| crystal | space group | case | method | remark | result |
|---|---|---|---|---|---|
| AsSSc2 | R-3m, no. 166 | - | r²SCAN+SOC | - | mean density of states in a window of roughly ±0.4 eV centred on E_F 0.393 states/eV per atom |
| FeGa5 | I4/mcm, no. 140 | silicon on the gallium site (2-fold site), 1 in every 20 substituted | HSE12s | - | mean density of states in a window of roughly ±0.4 eV centred on E_F 0.297 states/eV per atom; degree of spin polarisation around E_F -20.93 %; largest local spin magnetic moment μ_spin 3.026 μ_B |
| AgY | Pm-3m, no. 221 | neutral antisite yttrium on the silver sublattice, 32-atom simulation cell | GGA-PBEsol | - | mean density of states in a window of roughly ±0.4 eV centred on E_F 0.976 states/eV per atom |
| Ta3Nb5C4N4 | Cm | - | r2SCAN meta-GGA | - | mean density of states in a window of roughly ±0.4 eV centred on E_F 0.376 states/eV per atom |
| AsNpS | P4/nmm, no. 129 | neutral hydrogen interstitial, 24-atom simulation cell | GGA-PBEsol | - | mean density of states in a window of roughly ±0.4 eV centred on E_F 1.621 states/eV per atom; degree of spin polarisation around E_F 85.09 %; M_tot per cell 27.93 μ_B; largest local spin magnetic moment μ_spin 3.148 μ_B |
| Al2C2NTi5 | R-3m, no. 166 | - | r2SCAN meta-GGA | - | mean density of states in a window of roughly ±0.4 eV centred on E_F 0.373 states/eV per atom |
| CaSi6Sr9 | C2/m, no. 12 | neutral silicon interstitial, 32-atom simulation cell | r2SCAN meta-GGA | - | mean density of states in a window of roughly ±0.4 eV centred on E_F 0.472 states/eV per atom |
| InNb3 | P4/mmm, no. 123 | tin on the indium site, 1 in every 8 substituted | optB88-vdW | - | mean density of states in a window of roughly ±0.4 eV centred on E_F 0.699 states/eV per atom |
| B2 AlPd | - | - | rev-vdW-DF2 | doubtful | mean density of states in a window of roughly ±0.4 eV centred on E_F 0.337 states/eV per atom |
| CuGe2Ni5 | Pbam, no. 55 | neutral vacant copper site, 32-atom simulation cell | HSE06 hybrid DFT | - | mean density of states in a window of roughly ±0.4 eV centred on E_F 0.298 states/eV per atom |
| AlC2Hf | P4/mmm, no. 123 | neutral antisite aluminum on the hafnium sublattice, 32-atom simulation cell | optB88-vdW | - | mean density of states in a window of roughly ±0.4 eV centred on E_F 0.522 states/eV per atom |
| BiCsN | C2/m, no. 12 | carbon on the nitrogen site, 1 in every 8 substituted | GGA-PBEsol | - | mean density of states in a window of roughly ±0.4 eV centred on E_F 0.507 states/eV per atom |
| In3Y2 | Fdd2, no. 43 | cadmium on the indium site (11-fold site), 1 in every 18 substituted | HSE06 hybrid DFT | - | mean density of states in a window of roughly ±0.4 eV centred on E_F 0.569 states/eV per atom |
| CuSi3Sr | I4mm, no. 107 | - | HSE06 hybrid DFT | - | mean density of states in a window of roughly ±0.4 eV centred on E_F 0.175 states/eV per atom |
| SnTi3 | Pm-3m, no. 221 | scandium on the titanium site, x_Sc = 16.7% | HSE06 hybrid DFT | - | mean density of states in a window of roughly ±0.4 eV centred on E_F 0.919 states/eV per atom |
| CCr2La2Si2 | I4/mmm, no. 139 | - | GGA-PBEsol | - | mean density of states in a window of roughly ±0.4 eV centred on E_F 0.899 states/eV per atom |
| Pt4SSe9V | P3m1, no. 156 | - | r²SCAN+D3(BJ) | - | mean density of states in a window of roughly ±0.4 eV centred on E_F 0.289 states/eV per atom; degree of spin polarisation around E_F 55.08 %; largest local spin magnetic moment μ_spin 1.650 μ_B |
| Ca4MgAu | F-43m | Al substituting for Mg, 1 in 4 | HSE12 | - | mean density of states in a window of roughly ±0.4 eV centred on E_F 0.618 states/eV per atom |
| LaNi4Pd8 | I4/mmm, no. 139 | - | r2SCAN meta-GGA | - | mean density of states in a window of roughly ±0.4 eV centred on E_F 0.886 states/eV per atom; degree of spin polarisation around E_F -62.30 %; largest local spin magnetic moment μ_spin 0.969 μ_B |
| Fe2PdPt | P2/m, no. 10 | - | HSE03 | - | mean density of states in a window of roughly ±0.4 eV centred on E_F 0.440 states/eV per atom; degree of spin polarisation around E_F -56.79 %; largest local spin magnetic moment μ_spin 3.442 μ_B |
| Al7NiRu6 | R-3, no. 148 | zinc on the aluminum site (next to 1 Ni and 7 Ru), 1 in every 14 substituted | SOGGA | - | mean density of states in a window of roughly ±0.4 eV centred on E_F 0.733 states/eV per atom |
| Nb2NiS6 | C2/m, no. 12 | neutral sulfur interstitial, 27-atom simulation cell | r²SCAN+rVV10 | - | mean density of states in a window of roughly ±0.4 eV centred on E_F 0.205 states/eV per atom |
| PtSe6V2 | C2/m, no. 12 | neutral vacant selenium site (next to 3 V), 27-atom simulation cell | vdW-DF-cx | - | mean density of states in a window of roughly ±0.4 eV centred on E_F 0.460 states/eV per atom; degree of spin polarisation around E_F 48.40 %; M_tot per cell 7.933 μ_B; largest local spin magnetic moment μ_spin 1.486 μ_B |
| YNb2Al4 | I4/mmm | W substituting for Nb, 1 in 8 | OFR2 | - | mean density of states in a window of roughly ±0.4 eV centred on E_F 0.519 states/eV per atom |
| Co7Ge6Zr4 | Im-3m, no. 229 | iridium on the cobalt site (6-fold site), 1 in every 14 substituted | GGA-PBEsol | - | mean density of states in a window of roughly ±0.4 eV centred on E_F 0.539 states/eV per atom |
| Y2RuNi3Ga4 | P-4m2 | - | HSE06 hybrid DFT | - | mean density of states in a window of roughly ±0.4 eV centred on E_F 0.421 states/eV per atom |
| Y2Sc3 | I4/mmm | - | DFT-LDA | - | mean density of states in a window of roughly ±0.4 eV centred on E_F 1.718 states/eV per atom |
| Ti2NbZn | P4/mmm | Ta substituting for Nb, 1 in 8 | rev-vdW-DF2 | - | mean density of states in a window of roughly ±0.4 eV centred on E_F 1.053 states/eV per atom |
| AuGeLa | P63/mmc, no. 194 | - | HSE06 hybrid DFT | - | mean density of states in a window of roughly ±0.4 eV centred on E_F 0.388 states/eV per atom |
| La3IrO7 | Cmcm | - | r²SCAN+rVV10 | - | mean density of states in a window of roughly ±0.4 eV centred on E_F 0.221 states/eV per atom; degree of spin polarisation around E_F -78.42 %; largest local spin magnetic moment μ_spin 0.954 μ_B |
| BaO6PbTa2 | Cmmm, no. 65 | - | vdW-DF-C09 | - | mean density of states in a window of roughly ±0.4 eV centred on E_F 0.348 states/eV per atom |
| MoTaTiW | F-43m, no. 216 | chromium on the molybdenum site, 1 in every 8 substituted | HSE06 hybrid DFT | - | mean density of states in a window of roughly ±0.4 eV centred on E_F 0.881 states/eV per atom; degree of spin polarisation around E_F 2.86 %; M_tot per cell 1.629 μ_B; largest local spin magnetic moment μ_spin 3.368 μ_B |